SiO$_2$/4H-SiC (polar faces, model 3), C atom (bonded to 3 Si at 1.78 to 1.79 Å; 0.0 Å from the defect's centre; 0.8 Å into the 4H-SiC from the interface at the C face (000-1) of 4H-SiC) at a C dangling bond (backed by three Si) (charge -1; 0.8 Å into the 4H-SiC from the interface at the C face (000-1) of 4H-SiC) in a stack | PBEsol ΔSCF on HSE06 geometries (remark: atoms' shifts narrowly missed their lab check; one small model of the interface) | C 1s core-level shift (CLS) referenced to the same atom in the defect-free cell: -2.30 eV | C 1s core-level shift in the initial-state approximation, with respect to the same atom in the absence of the defect: -1.84 eV | final-state component of the C 1s CLS vs. the same atom in the defect-free cell: -0.46 eV
gas-phase reaction PtCl2(PMe3)2 → PtCl(PMe3)2 + Cl | a collision-limit estimate on r²SCAN-D4//PBE0-D3(BJ) (remark: not checked against measurements) | log10 k$_∞$ (s⁻¹), upper bound, 200 °C: -24.2 | log10 k$_∞$ (s⁻¹), upper bound, 300 °C: -17.0 | log10 k$_∞$ (s⁻¹), upper bound, 400 °C: -11.8
an adlayer of atomic Zr on Si-terminated ZrSi2(021) (axes c < a < b), 0.92 nm² cell | optB88-vdW//rev-vdW-DF2 (remark: not checked against measurements) | average formation energy per adsorbate at a coverage of 1.1 nm⁻², relative to bulk Zr: -0.37 eV | average formation energy per adsorbate at a coverage of 9.8 nm⁻², relative to bulk Zr: -0.22 eV
CHCHCHCHCCHC* dissociation into CHCHCCHC* and C$_2$H$_2$* on Rh(111) | optB88-vdW//rev-vdW-DF2 (remark: the same calculation in rev-vdW-DF2 missed its lab check) | energy barrier for the surface reaction from the adsorbed initial state: 1.23 eV
Hacac* → acac* + H* on the Mo(321) surface, Hacac: acetylacetone (enol), acac: acetylacetonate | r²SCAN+rVV10//rev-vdW-DF2 (remark: the same calculation in rev-vdW-DF2 missed its lab check) | energy barrier for the surface reaction from the adsorbed initial state: 0.57 eV | TS energy vs. gas-phase reactant: -2.76 eV
Si(100)-(2×1) passivated with one Cl per dimer atom (two per dimer), etch step (*Si)SiCl3 → *SiCl + SiCl2(g) (SiCl2 leaving; once the site has reacted with 2 Cl2; Ge in place of one of the site's Si neighbours), cell area 1.18 nm² | HSE06-D3(BJ)//r²SCAN+rVV10 (remark: r2SCAN+rVV10 missed its lab check on barriers; includes the strain of a crowded layer) | ΔE‡: 0.91 eV | reverse activation barrier relative to the adsorbed products: 0.24 eV | overall energy barrier, desorption included (largest energy rise from any state to any later state): 1.08 eV
an O vacancy with added 2 Cl near the interface of amorphous SiO2 on amorphous InGaZnO4 (model 2), 0.5 Å into the amorphous InGaZnO4 from interface 1 | HISS (remark: one site in one model; shallow levels aren't counted; includes a wider rearrangement of the stack) | most stable charge state over the full E$_F$ range of the a-InGaZnO$_4$ bandgap: 0.00 e
H⁺ release from [Cu(H₂O)₆]³⁺ to form [Cu(OH)(H₂O)₅]²⁺ in aqueous solution | r²SCAN-D4/SMD//B3LYP-D4 with no outer waters and a literature proton hydration energy (remark: the same calculation in ωB97M-V/SMD missed its lab check; the method's mean absolute error on like measurements is 4.0 log units; a ligand is largely a radical, so the oxidation state is only formal) | −log₁₀ K$_a$ (T = 25 °C): 0.6
Ru(0001) (clean surface), reaction Ru(tmm)(CO)3 → Ru(tmm)(CO)2* + CO* (Ru(tmm)(CO)3 = tricarbonyl(trimethylenemethane)ruthenium) at a full inhibitor layer of trimethoxy(propyl)silane (bound by Si(nPr)(OMe)3 → SiC6H15O3* + ½ H2; 1.9 per nm²), less one molecule per cell,, supercell area of 1.57 nm² | r²SCAN+rVV10 (remark: other bonds change too) | Bader charge of the reacting C atom at the transition state: 0.72 e
hydroxylated monoclinic HfO$_2$(-111) with 2.3 terminal and 2.3 bridging OH/nm², reaction O-H* + HfCp(NMe2)3 → O-Hf(C5H5)(NMe2)2* + HNMe2 (first ligand exchange), surface supercell of 1.31 nm² | ωB97M-V//r²SCAN+rVV10 (remark: not checked against measurements; includes a rearrangement after desorption; other bonds change too) | desorption energy of the gas-phase product: -0.36 eV
TlMo3Te3 (space group P63/m), r2SCAN structure | DFT (PBEsol) (remark: without dispersion, so weakly bound layers or chains may lie too far apart; its Fermi surface is small, so slight doping could change this greatly) | ballistic-limit conductance per cross-sectional area, current crossing the (0001) plane: 0.0957 ×10¹⁵ S/m² | ballistic-limit conductance per cross-sectional area, current crossing the (10-10) plane: 0.0109 ×10¹⁵ S/m² | ballistic-limit conductance per cross-sectional area, current crossing the (11-20) plane: 0.0111 ×10¹⁵ S/m² | ballistic-limit conductance per cross-sectional area, current crossing the (10-11) plane: 0.0840 ×10¹⁵ S/m²
gas-phase dissociative ionization e⁻ + Zn(EtCp)2 → Zn(EtCp)⁺ + EtCp + 2 e⁻ | B2GP-PLYP-D3(BJ)//ωB97X-D3(BJ) (remark: not checked against measurements) | thermochemical threshold at 0 K: 9.96 eV
initially bare NiSi(010) surface (Pnma, shortest axis b) at an adsorbed I coverage of 3.5 nm⁻², reaction HI(g) → I(surface) + 1/2 H2(g), cell area 1.13 nm² | rev-vdW-DF2//r²SCAN+rVV10 (remark: not checked against measurements; a rebuilt layer, which a real surface needn't reach; the starting surface has a lower form) | mean ΔE$_{rxn}$ from zero up to this coverage: -1.53 eV
otherwise H-covered Si(001)-2×1, reaction GeCl4(g) → GeCl3* + Cl* (dissociative adsorption) at neighbouring atoms of two dimers in one row (bare Ge and bare Ge), 2.36 nm² cell | r²SCAN+rVV10 (remark: not checked against measurements) | binding energy before reaction (negative if bound): -0.37 eV | energy change on going from the separated reactants to the product: -2.67 eV
4H-SiC(0001), with one H on each top Si atom, after adsorbing 6.1 O per nm², removal of one surface atom as CO2(g), cell area 0.98 nm² | r²SCAN+rVV10 (remark: not checked against measurements; a rebuilt layer, which a real surface needn't reach; an upper bound; on the hexagonally stacked one of this polytype's two terraces; this coverage is unstable against its neighbours, or a lower structure was missed) | lowest removal energy found among the sites, with any ligands supplied by the surface: 7.84 eV
In-Ga-Zn oxide (amorphous, 5:1:3 metal atomic ratio), O atom (bonded to 3 In and 1 Zn; 3.17 Å from the defect) at an O vacancy holding one H (charge +1; as H on metal; the missing O was bonded to 3 In and 1 Zn; nearest metals In at 1.9 Å, In at 2.5 Å, In at 2.5 Å, Zn at 2.6 Å and In at 3.3 Å) | r2SCAN meta-GGA (remark: not checked against measurements; a learned potential made the glass; includes a lasting rearrangement of the glass; without the cell's charged background, about 0.2 eV higher per unit of positive charge; with the core hole its sign may differ) | ΔE$_B$(O 1s, initial state) with respect to the pristine-film O average: 0.29 eV | O 1s binding energy shift without final-state effects, relative to the same atom in the absence of the defect: -0.12 eV
amorphous InGaZnO4 of low density (4.75 g/cm³), O atom (of a hydroxyl; neighbours Zn at 2.00 Å (which has 4 O), In at 2.33 Å (5 O), In at 2.48 Å (4 O); H at 0.971 Å; 0.97 Å from the defect) at interstitial H (charge -1; as a hydroxyl; nearest metals Zn at 2.5 Å, In at 2.8 Å, Ga at 2.9 Å, In at 2.9 Å and Ga at 3.5 Å) | HSE06 on r²SCAN geometries (remark: such values missed their lab check; a learned potential made the glass; it may ionize in a larger cell; metals trap two of the electrons, and in HSE06 such forms are almost never as stable as charge +1; includes a lasting rearrangement of the glass) | nuclear quadrupole coupling constant C_Q of ¹⁷O: -6.39 MHz | asymmetry parameter of the nuclear quadrupole interaction: 0.22
AlH(CH$_3$) on the Al-terminated (100) surface of RuAl precovered with 16.7 O/nm², A = 1.07 nm² | r²SCAN+rVV10//rev-vdW-DF2 (remark: the same calculation in rev-vdW-DF2 missed its lab check on clean surfaces; the surface itself rearranges; the layer rearranges into a lower form than its reference; an adsorbed state may be short-lived; it binds differently on the clean surface) | ΔΔE_ads vs. clean surface (positive = weaker binding): -3.06 eV
two-atom system of uncharged Sb and Xe in free space, lowest electronic state found, head-on collision, vs. center-of-mass energy | scalar-relativistic PBE0 (remark: not checked against measurements) | r$_{min}$ at 1000 eV: 0.746 Å | r$_{min}$ at 3000 eV: 0.535 Å
epsilon-Cu3Sn (space group Pmmn), r2SCAN structure, axes a < c < b | r²SCAN with spin–orbit coupling | ballistic-limit conductance per cross-sectional area, current crossing the (001) plane: 0.728 ×10¹⁵ S/m² | ballistic-limit conductance per cross-sectional area, current crossing the (100) plane: 0.741 ×10¹⁵ S/m² | ballistic-limit conductance per cross-sectional area, current crossing the (010) plane: 0.789 ×10¹⁵ S/m² | ballistic-limit conductance per cross-sectional area, current crossing the (110) plane: 0.790 ×10¹⁵ S/m² | ballistic-limit conductance per cross-sectional area, current crossing the (101) plane: 0.778 ×10¹⁵ S/m² | ballistic-limit conductance per cross-sectional area, current crossing the (011) plane: 0.750 ×10¹⁵ S/m²
Al_Ga in free-standing monolayer GaS | HSE06 hybrid DFT (remark: such sites, shapes and spins missed their lab check) | total magnetic moment (spin only) in charge state 0: 0.0 μB | shortest Al–S bond length, charge state 0: 2.29 Å | Bader charge of the Al atom in charge state 0: 2.15 e | total magnetic moment (spin only) in charge state -1: 1 μB | shortest Al–S bond length, charge state -1: 2.29 Å | Bader charge of the Al atom in charge state -1: 2.12 e
α-cristobalite SiO2(101) with 4.9 single silanols per nm², band of the torsion of OH bonded to Si (mixed with the bend of OH bonded to two Hf; one mode per cell) at the reacting site after the step Hf-O-H* + HfCl4 → Hf-O-HfCl3* + HCl (earlier: HfCl4 binds at O-H and loses Cl as HCl, then H2O replaces the grafted group's Cl with OH, releasing HCl (three times)), 1.6 nm² cell | r²SCAN+rVV10 (remark: the product may have lower forms; less sure, as it couples to atoms that were held) | share of the assigned vibration in the band: 53 %
amorphous Si3N4 with 4.3 NH2 and 4.3 NH per nm², reaction [C2F3O2]* + HfCp(NMe2)3 → NMe2* + [C2F3O2]Hf(C5H5)(NMe2)2 (HfCp(NMe2)3 = (cyclopentadienyl)tris(dimethylamido)hafnium) at a full inhibitor layer of CF3COOH (bound by CF3COOH + NH2* → C2O2F3* + NH3; 3.4 per nm²), 1.16 nm² cell | r²SCAN+rVV10 (remark: one patch of a glass that a learned potential made; the slab has a lower form) | reacting Hf-O distance at the transition state: 3.71 Å | reacting N-Si distance at the transition state: 2.64 Å | reacting Hf-N distance at the transition state: 2.28 Å | reacting O-Si distance at the transition state: 1.79 Å
gas-phase dissociative ionization e⁻ + Ga(C5Me5)Me2 → GaMe2⁺ + C5Me5 + 2 e⁻ | r²SCAN-D4//ωB97X-D3(BJ) (remark: not checked against measurements) | thermochemical threshold at 0 K: 8.51 eV
monoclinic ordered Hf$_{0.5}$Zr$_{0.5}$O$_2$ (space group P2$_1$, no. 4), Ge substituting for Hf (Ge$_{Hf}$), ordered alloy | G₀W₀@r²SCAN + r²SCAN relaxation energies (remark: the host's gap may be too narrow; the carriers probably lie mostly on the host's atoms; not converged with the cell's size; not checked against measurements) | (0/2-) level relative to the valence band maximum: 4.01 eV
HNMe2 adsorbed on bare β-Ga2O3(010), coverage 0.73 per nm², intact | HSE06-D3//r²SCAN+rVV10 (remark: the surface is metastable, as it has a lower form) | adsorption energy, defined as E(adsorbate/surface) − E(surface) − E(free adsorbate): -2.24 eV
In-Ga-Zn oxide (amorphous, 3:1:2 metal atomic ratio), O atom (bonded to 3 In at 2.03 to 2.10 Å), defect-free, melt-quenched sample 5 | HSE06 on r²SCAN geometries (remark: such values missed their lab check; a learned potential made the glass) | nuclear quadrupole coupling constant C_Q of ¹⁷O: 5.80 MHz
short-circuited capacitor of tetragonal P4mm KNbO$_3$(001) with Co-terminated CoAl(001) electrodes, 17 cation-containing layers counted from one interface to the other in the polarization direction, KO facing the electrodes, CoAl of CsCl type strained into registry with the film, atomically abrupt, monodomain | r²SCAN+rVV10 (remark: not checked against measurements) | layer-projected DOS at the Fermi energy, cation layer 1: 0.044 per eV per cation | layer-projected DOS at the Fermi energy, cation layer 2: 0.022 per eV per cation | layer-projected DOS at the Fermi energy, cation layer 3: 0.00094 per eV per cation | layer-projected DOS at the Fermi energy, cation layer 4: 0.0011 per eV per cation | layer-projected DOS at the Fermi energy, cation layer 5: 2e-05 per eV per cation | layer-projected DOS at the Fermi energy, cation layer 6: 0.00012 per eV per cation
bare W(110), surface W atom (bonded to 10 W, and to Cl of the adsorbate; level with the adsorbate-free surface's top heavy atom; one of 8 alike) beside the adsorbed product of the step MoCl4* → MoCl3* + Cl* (earlier: MoCl5 dissociates at its bond to Cl), coverage 0.88 per nm² | r²SCAN+rVV10 (remark: the product may have lower forms) | min. W-W bond distance: 2.66 Å | length of the longest tungsten–tungsten bond: 3.23 Å | W–Cl(ads) bond length: 2.57 Å
gas-phase reaction Zr(NH2)3(NMe2) → Zr(NH2)2(NMe2) + NH2 | CCSD(T)//PBE0-D3(BJ) (remark: not checked against measurements) | bond dissociation enthalpy (BDE) at 298 K: 410.0 kJ mol⁻¹
elementary step CH$_2$NCH$_2$* + * → CH$_2$NCH* + H* on Ir(111) | harmonic transition-state theory on rev-vdW-DF2 (remark: this method missed its lab check on barriers) | log10(k$_1$/s⁻¹), forward step, T = 200 °C: 9.0 | log10(k$_1$/s⁻¹), forward step, T = 300 °C: 9.7 | log10(k$_1$/s⁻¹), forward step, T = 400 °C: 10.2 | log10 of the reverse rate constant in s⁻¹ at 300 °C, per site at unit coverages: 6.5
hydroxylated wurtzite ZnO(0001) (5.6 bridging OH/nm²), surface Zn atom (bonded to 3 O, and to Cl of the adsorbate; 1.3 Å below the adsorbate-free surface's top heavy atom) beside reacted SiCl4 (split into Cl3Si (on O) and Cl (on Zn)), at a coverage of 0.92/nm² | r²SCAN ΔSCF on r²SCAN+rVV10 geometries (remark: its lab check passed, but had no case like this; the slab has an unscreened polarization field; the slab's own field lowers the top's lines by roughly 0.2 eV against the substrate's; other products may be lower) | zinc 2p3/2 core-electron binding energy shift (ΔCEBE) from the same level in the substrate: 0.05 eV | initial-state contribution to the Zn 2p3/2 core-level shift relative to the substrate peak: 0.01 eV